PET-OMat-S (machine-learned potential) predicts that Sn2SiGe2 (space group R3m) has an enthalpy of formation of 0.08 eV atom⁻¹.

MS-B86bl gives Hf3N (space group P6322) an enthalpy of formation of -0.92 eV atom⁻¹.

GGA-PBEsol predicts that LiO8 (space group C2) has an enthalpy of formation of -0.38 eV atom⁻¹.

rev-vdW-DF2 gives TaNbW3 (space group I4mm) (remark: doubtful: it includes the strain energy of another functional's geometry) an enthalpy of formation of -0.07 eV atom⁻¹.

HSE gives Ti2PtPdGa2 (space group P-6m2) (remark: doubtful: it includes the strain energy of another functional's geometry) an enthalpy of formation of -0.84 eV atom⁻¹.

SG4 gives NaLi2Sb (space group R3m) an enthalpy of formation of -0.46 eV atom⁻¹.

r²SCAN predicts that Ta3Sn (space group P4/mmm) has an enthalpy of formation of -0.02 eV atom⁻¹.

r²SCAN gives HfMo2PtS8 (space group C2/m) an enthalpy of formation of -0.80 eV atom⁻¹.

MACE-MPA-0 (machine-learned potential) gives LaNiAl4Ge2 (space group R-3m) an enthalpy of formation of -0.49 eV atom⁻¹.

DFT-LDA predicts that Mg2PdO4 (space group Cmmm) (remark: doubtful: it includes the strain energy of another functional's geometry) has an enthalpy of formation of -2.08 eV atom⁻¹.

r2SCAN+D4 predicts that ordered Zn0.2Cd0.8S0.2Se0.8 (space group Imm2) (remark: doubtful: it includes the strain energy of another functional's geometry) has an enthalpy of formation of -0.78 eV atom⁻¹.

GGA-PBEsol gives BeCd4Se2Te3 (space group Cm) an enthalpy of formation of -0.44 eV atom⁻¹.

HSE gives ordered BaRu2GeAs0.5P0.5 (space group Amm2) an enthalpy of formation of -0.78 eV atom⁻¹.

DFT-LDA predicts that Sc3CuRh2Ga3 (space group P-62m) (remark: doubtful: it includes the strain energy of another functional's geometry) has an enthalpy of formation of -0.77 eV atom⁻¹.

DFT-LDA gives ordered Na0.5Li0.5CuS (space group Imm2) (remark: doubtful: it includes the strain energy of another functional's geometry) an enthalpy of formation of -0.74 eV atom⁻¹.

HSE gives Hf3SSeTe4 (space group P3m1) (remark: doubtful: it includes the strain energy of another functional's geometry) an enthalpy of formation of -1.19 eV atom⁻¹.

OFR2 predicts that Mo5Ru (space group P4/mmm) has an enthalpy of formation of 0.11 eV atom⁻¹.

r²SCAN gives Pb7S2SeTe4 (space group R3m) an enthalpy of formation of -0.57 eV atom⁻¹.

HSE gives BaY2O4 (space group Cmcm) an enthalpy of formation of -3.38 eV atom⁻¹.

optB88-vdW gives Mo3N (space group P-6m2) an enthalpy of formation of -0.17 eV atom⁻¹.

PET-OMat-S (machine-learned potential) predicts that Cs2ZnTiTe4 (space group I-42m) has an enthalpy of formation of -0.77 eV atom⁻¹.

optPBE-vdW predicts that ordered NbSi0.25Ge0.75Se (space group I-42m) has an enthalpy of formation of -0.50 eV atom⁻¹.

GGA-PBEsol predicts that ordered Ga2GeTe0.5Se0.5 (space group I-4) has an enthalpy of formation of -0.21 eV atom⁻¹.

PET-OMAD-S (machine-learned potential) gives Sc2Zr3N4 (space group P-3m1) an enthalpy of formation of -1.84 eV atom⁻¹.

r2SCAN+D3(BJ) predicts that PdPt2TeS4Se (space group P1) has an enthalpy of formation of -0.41 eV atom⁻¹.

PET-OMat-S (machine-learned potential) predicts that HfTaCu (space group P4/mmm) has an enthalpy of formation of 0.00 eV atom⁻¹.

HSE gives NaGaIn2I6 (space group R-3) an enthalpy of formation of -0.70 eV atom⁻¹.

GGA-PBEsol predicts that Pb4CdS3Se2 (space group R3m) has an enthalpy of formation of -0.54 eV atom⁻¹.

r²SCAN gives CaPdAg (space group Imma) an enthalpy of formation of -0.51 eV atom⁻¹.

HSE gives Ti2WPd (space group P4/mmm) an enthalpy of formation of -0.38 eV atom⁻¹.

r²SCAN gives ZrAl2Ga (space group I4/mmm) an enthalpy of formation of -0.53 eV atom⁻¹.

TM gives Sc2WB6 (space group P6/mmm) an enthalpy of formation of -0.84 eV atom⁻¹.